When Li1 Ni1 Sc1 Sn1 (F-43m, cubic) is calculated with PBEsol, the bulk modulus B0 is 101 GPa.